Q: What does DFT (r2SCAN) give for Li₂O₄PbTi in Pmn2₁?
A: The formation energy per atom is -2.39 eV per atom.